downeyite (selenium dioxide), -3.6% [100] uniaxial strain by r²SCAN+rVV10 => calculated Eg 3.87 eV